First-principles data

With r2SCAN meta-GGA, we obtain for rhombohedral barium chromium fluoride BaCrF6 (R-3m, rhombohedral) ((0001) in-plane biaxial strain of -0.5%) a magnetic moment per atom of 0.25 Bohr magnetons per atom.